Calculated properties

| Compound | Space group | System | Theory | Remark | ΔE$_{sub}$ [eV] |
|---|---|---|---|---|---|
| Al$_4$TaTi | Amm2, #38 | Si dopant on an Al site (site 4 of 4), 1/24 substitution | PBEsol | - | 0.0 |
| Br$_2$Li$_4$S$_2$Sr | P4/mmm, #123 | Hg dopant on a Li site, 1/16 substitution | PBE | - | 2.8 |
| MoN$_2$Ta | P6$_3$/mmc, #194 | C dopant on a N site, 1/16 substitution | PBEsol | doubtful: it includes the strain energy of another functional's geometry | 1.3 |
| Au$_2$CuSn$_3$ | P$\bar{3}$m1, #164 | Pb dopant on a Sn site (site 1 of 3), 1/18 substitution | PBEsol | - | 0.4 |
| N$_4$ScZr$_3$ | Pm$\bar{3}$m, #221 | O dopant on a N site (next to 2 Sc and 4 Zr), 1/16 substitution | RPBE | doubtful: it includes the strain energy of another functional's geometry | -1.4 |
| MoNb$_2$S$_8$W | Pmm2, #25 | In dopant on a Nb site (site 2 of 2), 1/4 substitution | LDA | doubtful: it includes the strain energy of another functional's geometry | 4.7 |
| SeTaTe$_3$W | P3m1, #156 | vanadium dopant on a W site, 1/4 substitution | MACE-MPA-0 (machine-learned potential) | doubtful: it includes the strain energy of another functional's geometry | -0.4 |
| Ga$_2$S$_2$Te | I4$_1$md, #109 | Ge dopant on a Ga site, 1/12 substitution | r2SCAN+rVV10 | doubtful: it includes the strain energy of another functional's geometry | 2.0 |
| Mg$_3$O$_5$Zn$_2$ | C2/m, #12 | Al dopant on a Zn site, 1/6 substitution | PBE+D3(BJ) | doubtful: it includes the strain energy of another functional's geometry | -1.0 |
| hexagonal CdTe | - | Al dopant on a Cd site, 1/18 substitution | PBE | doubtful | 0.8 |
| Hg$_3$MgO$_6$Zn$_2$ | P3m1, #156 | Mn dopant on a Zn site (site 2 of 2), 1/6 substitution | r2SCAN+rVV10 | - | -1.1 |
| Hf$_2$N$_6$Ta$_3$Zr | P3m1, #156 | S dopant on a N site (site 6 of 6), 1/24 substitution | PBEsol | doubtful: two programs disagree under PBEsol | 3.2 |
| Co$_2$GeNi$_2$Si$_7$ | Fmm2, #42 | In dopant on a Si site (site 1 of 5), 1/14 substitution | PBEsol | doubtful: it includes the strain energy of another functional's geometry | 1.6 |
| FeCo3PtNi3 | P-4m2 | Al substituting for Co (next to 4 Co, 4 Ni and 4 Pt), 1 in 12 | SevenNet-l3i5 (machine-learned potential) | - | -1.6 |
| AuSb2 | Pa-3 | As substituting for Sb, 1 in 16 | r2SCAN | doubtful: it includes the strain energy of another functional's geometry | 0.2 |
| SnSi3O8 | P2/m | Sb substituting for Si (site 2 of 2), 1 in 12 | LDA | - | 7.1 |
| Bi$_2$ClLuO$_4$ | P4/mmm, #123 | S dopant on a Cl site, 1/4 substitution | PBE | - | 2.7 |
| Ge$_3$N$_8$Si$_3$ | Imm2, #44 | Al dopant on a Si site (6-fold site), 1/6 substitution | PBE | - | 0.9 |
| Mg$_4$Se$_3$Te | P$\bar{4}$3m, #215 | As dopant on a Se site, 1/12 substitution | PBEsol | - | 2.8 |
| AlInO$_3$ | R3c, #161 | Zn dopant on an Al site, 1/8 substitution | PBEsol | - | 6.0 |
| GaN$_3$Sc$_2$ | P$\bar{3}$m1, #164 | Cd dopant on a Ga site, 1/4 substitution | r2SCAN | doubtful: it includes the strain energy of another functional's geometry | 3.0 |
| Zn6S5Se | P3m1 | P substituting for S (site 3 of 5), 1 in 20 | PET-MAD-S 1.6+D3(BJ) (machine-learned potential) | - | 2.3 |
| Si-II | - | Ga at a substitutional site, 1/32 substitution | PBE | - | 0.2 |
| Ga$_3$InSSe$_3$ | P3m1, #156 | Sn dopant on an In site, 1/4 substitution | PBE+D3 | doubtful: it includes the strain energy of another functional's geometry | 1.0 |
| AlCV$_2$ MAX phase | - | Pb dopant on an Al site, 1/8 substitution | PBEsol | doubtful: it includes the strain energy of another functional's geometry | 1.7 |
| pyrite-type OsS$_2$ | Pa$\bar{3}$, #205 | P dopant on a S site, 1/32 substitution | PBEsol | - | 0.8 |
| B$_4$ReRu | P$\bar{6}$m2, #187 | Mn dopant on a Ru site, 1/4 substitution | PET-OMat-S (machine-learned potential) | - | 0.0 |
| KCaCO3F | P-6m2 | Rb substituting for K, 1 in 4 | PBE+D3 | doubtful: it includes the strain energy of another functional's geometry | 0.1 |
| Ga3Al2As5 | Cm | Cd substituting for Ga (site 1 of 3), 1 in 9 | LDA | doubtful: it includes the strain energy of another functional's geometry | 1.1 |
| GeSi$_9$ | R3m, #160 | As dopant on a Si site (site 9 of 9), 1/36 substitution | LDA | - | 0.3 |
| ZrTa2C3 | P-3m1 | N substituting for C (site 2 of 4), 1 in 18 | PBEsol | - | -1.6 |
| CoO$_6$V$_2$ | C2/m, #12 | Ti dopant on a vanadium site, 1/6 substitution | PBEsol | doubtful | -1.0 |